Simulation summary

| crystal | space group | functional | lowest optical phonon at the zone centre (negative if imaginary) [cm⁻¹] |
|---|---|---|---|
| orthorhombic ScSi4Zr3 | Imm2, no. 44 | PET-MAD-S 1.6 (machine-learned potential) | 155.1 |
| tetragonal Ge3Si2Sn | I-4m2, no. 119 | SevenNet-0 (machine-learned potential) | 63.02 |
| Bi3SbS2Te4 | Cm | SevenNet-0+D3(BJ) (machine-learned potential) | 30.62 |
| KCuS2 | Cmcm | PBEsol | 19.17 |